| crystal | space group | theory | shear modulus [GPa] | Young modulus [GPa] |
|---|---|---|---|---|
| P4 Pd1 Si3 | I-42m, tetragonal | r²SCAN+rVV10 | 57 | 146 |
| Zn2ZrMo4N8 | P2/m | r²SCAN | 138 | 353 |